Simulation summary

Task: estimate the r2SCAN ΔSCF on r2SCAN+rVV10 geometries result for an O atom (in C8H21HfN2O2; bonded to C and Hf) of the adsorbed product of the step O-Hf(NEtMe)3* + glycol → O-Hf(NEtMe)2(OCH2CH2OH)* + HNEtMe (earlier: Hf(NEtMe)4 binds at O-H and loses NEtMe as HNEtMe) on α-cristobalite SiO2(101) with 4.9 single silanols per nm² (coverage 0.61 per nm²) (remark: its lab check passed, but had no case like this; the product may have lower forms).
Answer: core-level O 1s binding energy (from the vacuum level of the adsorbate-free surface, calibrated to one measured line) 536.96 eV, core-level O 1s binding-energy shift (relative to the substrate's own line) -1.01 eV, initial-state part of the O 1s shift (relative to the substrate's own line) -0.49 eV and final-state (screening) part of the O 1s shift (relative to the substrate's own line) -0.52 eV